GaAl3N2AsSb (Pmm2) / DFT (r2SCAN) (remark: doubtful: the cell and its end members may not have kept one structure) / ΔE_mix vs. Pmm2 Al4N2AsSb and Pmm2 Ga4N2AsSb -91.41 meV per atom